Calculated properties

At the PBEsol (partly with r2SCAN force constants) + T-matrix and Boltzmann transport level, Ru on In's site in bixbyite In2O3 (Ia-3) (S6-symmetric In site, charge +2, 3 unpaired electrons, no free-carrier scattering, 1e20 defects/cm³, 300 K, relaxation-time approximation) (remark: the same calculation in r2SCAN missed its lab check on dopants that give free carriers; the defect's scattering is probably a little low; leaves out scattering by the defect's spin or reorientation; the change in the bonds probably reaches beyond the atoms calculated) shows an upper cutoff frequency for 50% of the cumulative phonon thermal conductivity of 1.4 THz and a phonon mean free path at 50% cumulative thermal conductivity of 130 nm.

At the r2SCAN + T-matrix and Boltzmann transport level, a F interstitial defect in alpha-Ga2O3 (charge state -1, free-carrier scattering neglected, defect concentration 1 × 10²⁰ cm⁻³, T = 300 K, RTA) (remark: this method missed its lab check on dopants that give free carriers; the defect's scattering is probably a little low) shows an upper cutoff frequency for 50% of the cumulative phonon thermal conductivity of 2.5 THz and a phonon mean free path at 50% cumulative thermal conductivity of 69 nm.